Simulation summary

- the aqueous cleavage of the Si-N bond of Si(NH2)3-NHSi(CH3)3 (a cluster model of SiCN) by water, 3 further explicit waters, in pure water, associative path: ωB97M-V/SMD//B3LYP-D4 (remark: this method missed its lab check; the change with temperature is unreliable; ωB97M-V's Si-N barriers are far below those from measured etch rates) Gibbs free energy barrier at 80 °C (largest rise from the reactants or any preceding minimum) 88.2 kJ/mol, per-bond log10 TST rate (rate in s⁻¹) in water alone at T = 80 °C -0.2, Gibbs free energy barrier at 160 °C (largest rise from the reactants or any preceding minimum) 102.7 kJ/mol, per-bond log10 TST rate (rate in s⁻¹) in water alone at T = 160 °C 0.6
- single S_Al defect 4.7 Å beneath the Al-terminated (001) surface of θ-CuAl₂, relaxed S position: off-site: RPBE on rescaled rev-vdW-DF2 geometries (remark: the same calculation in rev-vdW-DF2 missed its lab check on pure metals) ΔE for host + H₂S(g) → host with S replacing one Al + H₂(g) + Al(s) 1.01 eV
- AlN(10-10), with one NH2 on each top Al and one H on each top N, reaction N-H* + HfCl4 → N-HfCl3* + HCl (first ligand exchange), 0.93 nm² cell: ωB97M-V//r2SCAN+rVV10 (remark: r2SCAN+rVV10 missed its lab check on barriers; other bonds change too) activation barrier from the adsorbed state 0.95 eV, ETS relative to separated reactants -1.45 eV, reverse activation energy from an intermediate 0.61 eV, overall energy barrier including desorption (largest rise from any state to a later one) 1.79 eV
- monoclinic zirconium oxide, La-for-Zr substitution, charge 0, spin 1/2, about C1 symmetry, nucleus: O with 1 O at 2.10 Å and 4 Zr at 2.21 to 2.47 Å, 2.1 Å from the atom with the most spin: DD-PBE0 on HSE06 geometries (remark: a lower, rearranged state exists) a_iso(¹⁷O) -68.7 MHz, oxygen-17 anisotropic hyperfine constant b, defined by A∥ = a + 2b -72.9 MHz, ¹⁷O NQCC -7.14 MHz, Voronoi spin population of the atom 0.452 electrons